DFT results

When the band of the O-H stretch of OH bonded to Ru (one mode per cell) at the reacting site after the step O-Ru(C5H5)* + H2O + H2O → O-Ru(OH)* + CpH + H2O (earlier: RuCp2 binds at O-H and loses Cp as CpH) on OH-terminated α-cristobalite SiO2(101) with 4.9 single Si-OH groups per nm² (slab model with a cell area of 1.6 nm²) is calculated with r2SCAN+rVV10 (remark: such values missed their lab check in r2SCAN+rVV10; the product may have lower forms), the harmonic vibrational wavenumber ν̃ is 3818 cm⁻¹, the anharmonic frequency (Morse estimate) is 3629 cm⁻¹ and the harmonic wavenumber ν̃ of the deuterated analogue (D instead of H) is 2780 cm⁻¹.